DFT results

Sc5Ni (C2/m), at 8 GPa
functional: SCAN
N(E) within ~0.2 eV of EF: 1.114 states/eV per atom